{"compound": "GeP", "system": "ultrathin sheet", "method": "PBEsol", "directional harmonic mean hole mass ⟨1/mh*⟩⁻¹ [m0]": 0.412}
{"compound": "LuGa2AlS6", "space_group": "R3", "method": "r2SCAN+rVV10", "directional harmonic mean hole mass ⟨1/mh*⟩⁻¹ [m0]": 1.180}
{"compound": "cubic As₄Sn₃", "space_group": "#215", "method": "PBEsol", "directional harmonic mean hole mass ⟨1/mh*⟩⁻¹ [m0]": 0.389}
{"compound": "monoclinic Hg₂Mn₃O₈", "space_group": "#12", "method": "PBE", "remark": "doubtful", "directional harmonic mean hole mass ⟨1/mh*⟩⁻¹ [m0]": 4.483}
{"compound": "GaAlN2", "space_group": "Pmc21", "system": "-1% uniaxial strain along [010]", "method": "r2SCAN", "directional harmonic mean hole mass ⟨1/mh*⟩⁻¹ [m0]": 0.636, "strain energy [meV per atom]": 1.099, "uniaxial stress (+ tensile, − compressive) [GPa]": -3.226}
{"compound": "CuTe2I", "space_group": "P21/c", "system": "+4.5% shear strain between [001] and [010]", "method": "r2SCAN+D3(BJ)", "directional harmonic mean hole mass ⟨1/mh*⟩⁻¹ [m0]": 0.658, "strain energy [meV per atom]": 2.692, "shear stress [GPa]": 0.610}
{"compound": "monoclinic Al₃In₅N₈", "space_group": "#12", "system": "biaxially strained by +1% in the (010) plane, cell otherwise fixed", "method": "r2SCAN", "directional harmonic mean hole mass ⟨1/mh*⟩⁻¹ [m0]": 0.699, "strain energy [meV per atom]": 3.249, "half-trace of the in-plane stress tensor (compression negative) [GPa]": 4.998}
{"compound": "trigonal Al₃B₂N₆Y", "space_group": "#156", "system": "at the lattice parameters of InAl₃B₂N₆", "method": "PBE", "directional harmonic mean hole mass ⟨1/mh*⟩⁻¹ [m0]": 0.810}
{"compound": "hexagonal CsI₃Mg", "space_group": "#194", "system": "at the lattice parameters of CsMnI₃", "method": "LDA", "directional harmonic mean hole mass ⟨1/mh*⟩⁻¹ [m0]": 0.933}
{"compound": "Zn8Se7Te", "space_group": "R3m", "system": "+1.5% uniaxial strain along [0001]", "method": "PBEsol", "remark": "doubtful: the gap is so narrow that the bands may be inverted", "directional harmonic mean hole mass ⟨1/mh*⟩⁻¹ [m0]": 0.254}
{"compound": "TiSi4C5", "space_group": "R3m", "system": "+1% biaxial strain in the (0001) plane", "method": "PBE", "directional harmonic mean hole mass ⟨1/mh*⟩⁻¹ [m0]": 0.814}
{"compound": "cubic MgSc₄Se₈Zn", "space_group": "#216", "method": "PBEsol", "directional harmonic mean hole mass ⟨1/mh*⟩⁻¹ [m0]": 0.329}
{"compound": "trigonal GaN₃ScY", "space_group": "#156", "method": "PBEsol", "directional harmonic mean hole mass ⟨1/mh*⟩⁻¹ [m0]": 0.627, "isotropic shear modulus μ (Hill approximation) [GPa]": 84.44, "VRH-averaged elastic modulus E [GPa]": 221.4, "C11 [GPa]": 352.3, "C12 [GPa]": 137.8}
{"compound": "In2Ga2Al3As7", "space_group": "I-4m2", "system": "on the lattice of In2Ga2Al3P7", "method": "r2SCAN", "directional harmonic mean hole mass ⟨1/mh*⟩⁻¹ [m0]": 0.216}
{"compound": "trigonal CdS₅SeZn₅", "space_group": "#156", "method": "PBEsol+D3(BJ)", "directional harmonic mean hole mass ⟨1/mh*⟩⁻¹ [m0]": 0.428}
{"compound": "rhombohedral MgS₄SeZn₄", "space_group": "#160", "system": "under uniaxial strain of +1.5% in the [11̄00] direction, other dimensions fixed", "method": "LDA", "directional harmonic mean hole mass ⟨1/mh*⟩⁻¹ [m0]": 0.391, "strain energy [meV per atom]": 1.466, "uniaxial stress (+ tensile, − compressive) [GPa]": 1.781}